DFT results

GaPdZr₆ (Pm3̄) was studied in r2SCAN meta-GGA, where its Vzz at the Zr nucleus equals 12.5 ×10²¹ V/m², its EFG asymmetry parameter η at the Zr site equals 0.37, its absolute value of the nuclear quadrupole coupling constant of zirconium equals 53.2 MHz, its highest pure quadrupole resonance frequency of zirconium equals 15.6 MHz, its Vzz at the Pd nucleus equals 0.00 ×10²¹ V/m² and its Vzz at the Ga nucleus equals 0.00 ×10²¹ V/m².
Within r2SCAN meta-GGA, Mg₂Sc (I4₁/amd) is found to have a Vzz at the Sc nucleus of 0.92 ×10²¹ V/m², an EFG asymmetry parameter η at the Sc site of 0.39, an absolute value of the nuclear quadrupole coupling constant of scandium of 4.87 MHz and a highest pure quadrupole resonance frequency of scandium of 1.03 MHz.
Within r2SCAN meta-GGA, Ir₅TaTi₆ (Immm) is found to have a Vzz at the Ta nucleus of 6.81 ×10²¹ V/m², an EFG asymmetry parameter η at the Ta site of 0.65, an absolute value of the nuclear quadrupole coupling constant of tantalum of 522 MHz and a highest pure quadrupole resonance frequency of tantalum of 107 MHz.
Within r2SCAN meta-GGA, TaY₃O₇ (C222₁) is found to have a Vzz at the Ta nucleus of 29.1 ×10²¹ V/m², an EFG asymmetry parameter η at the Ta site of 0.07, an absolute value of the nuclear quadrupole coupling constant of tantalum of 2227 MHz and a highest pure quadrupole resonance frequency of tantalum of 477 MHz.
Within r2SCAN meta-GGA, Ba₇ZrB₆O₁₈ (R3̄) is found to have a Vzz at the Zr nucleus of 2.63 ×10²¹ V/m², an EFG asymmetry parameter η at the Zr site of 0.00, an absolute value of the nuclear quadrupole coupling constant of zirconium of 11.2 MHz, a highest pure quadrupole resonance frequency of zirconium of 3.36 MHz, a Vzz at the B nucleus of 2.58 ×10²¹ V/m² and an EFG asymmetry parameter η at the B site of 0.37.
Within r2SCAN meta-GGA, SrB₂F₈ (C2/m) is found to have a Vzz at the Sr nucleus of -6.43 ×10²¹ V/m², an EFG asymmetry parameter η at the Sr site of 0.37, an absolute value of the nuclear quadrupole coupling constant of strontium of 47.4 MHz, a highest pure quadrupole resonance frequency of strontium of 7.82 MHz, a Vzz at the B nucleus of 0.083 ×10²¹ V/m² and an EFG asymmetry parameter η at the B site of 0.32.
NpIn₂CdCl₈ (P2/m) was studied in r2SCAN+U, where its Vzz at the Cd nucleus equals -17.7 ×10²¹ V/m², its EFG asymmetry parameter η at the Cd site equals 0.25, its Vzz at the In nucleus equals 2.94 ×10²¹ V/m², its EFG asymmetry parameter η at the In site equals 0.97, its absolute value of the nuclear quadrupole coupling constant of indium equals 54.9 MHz and its highest pure quadrupole resonance frequency of indium equals 8.41 MHz.
InAu₄PdSr (I4̄m2) was studied in r2SCAN meta-GGA, where its Vzz at the Pd nucleus equals 1.54 ×10²¹ V/m², its EFG asymmetry parameter η at the Pd site equals 0.00, its absolute value of the nuclear quadrupole coupling constant of palladium equals 24.6 MHz, its highest pure quadrupole resonance frequency of palladium equals 7.38 MHz, its Vzz at the In nucleus equals -12.2 ×10²¹ V/m² and its EFG asymmetry parameter η at the In site equals 0.00.
TiSrO₃ (P2₁/m) was studied in r2SCAN meta-GGA, where its Vzz at the Sr nucleus equals 7.80 ×10²¹ V/m², its EFG asymmetry parameter η at the Sr site equals 0.61, its absolute value of the nuclear quadrupole coupling constant of strontium equals 57.5 MHz, its highest pure quadrupole resonance frequency of strontium equals 9.30 MHz, its Vzz at the Ti nucleus equals -4.05 ×10²¹ V/m² and its EFG asymmetry parameter η at the Ti site equals 0.78.
Within r2SCAN+rVV10, SnMg₃Rb₄Cl₁₂ (Im3̄m) is found to have a Vzz at the Rb nucleus of 1.25 ×10²¹ V/m², an EFG asymmetry parameter η at the Rb site of 0.00, an absolute value of the nuclear quadrupole coupling constant of rubidium of 4.05 MHz, a highest pure quadrupole resonance frequency of rubidium of 2.02 MHz, a Vzz at the Mg nucleus of -1.15 ×10²¹ V/m² and an EFG asymmetry parameter η at the Mg site of 0.00.
Within r2SCAN+U, W₂Ca₃Si₃O₁₂ (Ia3̄d) is found to have a Vzz at the Ca nucleus of -3.17 ×10²¹ V/m², an EFG asymmetry parameter η at the Ca site of 0.49, an absolute value of the nuclear quadrupole coupling constant of calcium of 3.13 MHz, a highest pure quadrupole resonance frequency of calcium of 0.654 MHz, a Vzz at the W nucleus of 6.42 ×10²¹ V/m² and an EFG asymmetry parameter η at the W site of 0.00.
Within r2SCAN meta-GGA, FeCaN₃ (Pmma) is found to have a Vzz at the Fe nucleus of 9.59 ×10²¹ V/m² and an EFG asymmetry parameter η at the Fe site of 0.81.
Within r2SCAN+U, TlLa2FeO6 (P21/c) is found to have a Vzz at the Tl nucleus of 4.33 ×10²¹ V/m² and an EFG asymmetry parameter η at the Tl site of 0.88.
SrAg2SiF8 (P2/m) was studied in r2SCAN meta-GGA, where its Vzz at the Si nucleus equals -1.34 ×10²¹ V/m² and its EFG asymmetry parameter η at the Si site equals 0.64.
Within r2SCAN meta-GGA, Al₆Ga₂Cu (Immm) is found to have a Vzz at the Cu nucleus of 0.38 ×10²¹ V/m², an EFG asymmetry parameter η at the Cu site of 0.44, an absolute value of the nuclear quadrupole coupling constant of copper of 2.03 MHz, a highest pure quadrupole resonance frequency of copper of 1.05 MHz, a Vzz at the Ga nucleus of 0.24 ×10²¹ V/m² and an EFG asymmetry parameter η at the Ga site of 0.98.
Within r2SCAN meta-GGA, CuAgNa₂F₈ (P1̄) is found to have a Vzz at the Cu nucleus of -25.9 ×10²¹ V/m², an EFG asymmetry parameter η at the Cu site of 0.02, an absolute value of the nuclear quadrupole coupling constant of copper of 138 MHz and a highest pure quadrupole resonance frequency of copper of 68.8 MHz.
InPd₉Sb₂ (P4/mmm) was studied in r2SCAN meta-GGA, where its Vzz at the In nucleus equals 1.06 ×10²¹ V/m², its EFG asymmetry parameter η at the In site equals 0.00, its absolute value of the nuclear quadrupole coupling constant of indium equals 19.9 MHz, its highest pure quadrupole resonance frequency of indium equals 3.31 MHz, its Vzz at the Sb nucleus equals 1.45 ×10²¹ V/m² and its EFG asymmetry parameter η at the Sb site equals 0.00.
Within r2SCAN meta-GGA, Mn₂La₃Ge₇ (Cmmm) is found to have a Vzz at the Mn nucleus of -1.98 ×10²¹ V/m², an EFG asymmetry parameter η at the Mn site of 0.50, an absolute value of the nuclear quadrupole coupling constant of manganese of 15.8 MHz and a highest pure quadrupole resonance frequency of manganese of 4.53 MHz.
BeCeH₅ (Imm2) was studied in r2SCAN meta-GGA, where its Vzz at the Be nucleus equals 0.34 ×10²¹ V/m², its EFG asymmetry parameter η at the Be site equals 0.07, its absolute value of the nuclear quadrupole coupling constant of beryllium equals 0.433 MHz and its highest pure quadrupole resonance frequency of beryllium equals 0.217 MHz.
Ta₂Ge (Pnma) was studied in r2SCAN meta-GGA, where its Vzz at the Ge nucleus equals 5.24 ×10²¹ V/m², its EFG asymmetry parameter η at the Ge site equals 0.91, its absolute value of the nuclear quadrupole coupling constant of germanium equals 24.8 MHz and its highest pure quadrupole resonance frequency of germanium equals 3.84 MHz.
RbTlCo2Br8 (P-1) was studied in r2SCAN+U+rVV10, where its Vzz at the Co nucleus equals 15.3 ×10²¹ V/m², its EFG asymmetry parameter η at the Co site equals 0.13, its absolute value of the nuclear quadrupole coupling constant of cobalt equals 155 MHz and its highest pure quadrupole resonance frequency of cobalt equals 33.2 MHz.
NbNa₃F₈ (C2/c) was studied in r2SCAN meta-GGA, where its Vzz at the Nb nucleus equals 7.85 ×10²¹ V/m², its EFG asymmetry parameter η at the Nb site equals 0.54, its absolute value of the nuclear quadrupole coupling constant of niobium equals 60.8 MHz and its highest pure quadrupole resonance frequency of niobium equals 9.89 MHz.
Within r2SCAN meta-GGA, KRbCs₂F₄ (P2/m) is found to have a Vzz at the Rb nucleus of 3.54 ×10²¹ V/m², an EFG asymmetry parameter η at the Rb site of 0.38, an absolute value of the nuclear quadrupole coupling constant of rubidium of 11.4 MHz, a highest pure quadrupole resonance frequency of rubidium of 5.85 MHz, a Vzz at the K nucleus of 1.11 ×10²¹ V/m² and an EFG asymmetry parameter η at the K site of 0.26.
Within r2SCAN meta-GGA, AgYSrS₃ (Cmcm) is found to have a Vzz at the Y nucleus of 3.34 ×10²¹ V/m² and an EFG asymmetry parameter η at the Y site of 0.30.